crystal  space group  case  functional  remark  result  experiment
Ce2ZrS6  #164  -  PBEsol  -  polycrystalline shear modulus in the Voigt-Reuss-Hill approximation 24.71 GPa; isotropic Young's modulus in the Voigt–Reuss–Hill (VRH) scheme 67.93 GPa; elastic tensor component C11 136.4 GPa; elastic tensor component C12 69.81 GPa; elastic tensor component C13 80.16 GPa; elastic tensor component C33 93.56 GPa  -
rock-salt BaS  -  -  GW (G0W0@PBE)  -  computed energy gap 3.51 eV  band gap = 3.8 eV (rock salt)
TiO2  #154  -  AM05  -  computed energy gap 3.34 eV  TiO2 (phase not stated): band gap = 3.2 eV
ordered Cd0.25Zn0.75Se0.125S0.625Te0.25  #35  -1% equibiaxial strain in (001)  PET-OMAD-S (machine-learned potential)  -  volume per atom 22.8 Å3/atom  -
K2TlInO2Se2  #25  -  rev-vdW-DF2  -  density of states N(E) averaged over approximately E_F ± 0.4 eV 0.216 states/eV per atom  -
ordered ZnGa0.5In1.5O4  #166  -  r2SCAN  -  volume per atom 12.2 Å3/atom  -
ordered Hf0.5Zr0.5Cl4  #3  -  r2SCAN  doubtful  directionally averaged hole effective mass (harmonic mean) 2.003 m0  -
Al3PAs2  #156  -1.2% equibiaxial strain in (0001)  revPBE  -  computed energy gap 1.44 eV  -
CsYOS  #25  -  HSE06@PBE  -  computed E_g (direct) 2.395 eV  -
Nb6InPb  #200  -  PBEsol  -  computed energy gap 0.00 eV  -
AlBN2  P-6m2  -  rVV10  without LO-TO splitting  highest optical phonon frequency at Γ 1204 cm⁻¹  -
Sr2ZrTiO6  I4/m  +1.5% biaxial strain in the (100) plane, other dimensions held  PBEsol  doubtful  E(ε) − E(0) 6.741 meV atom⁻¹  -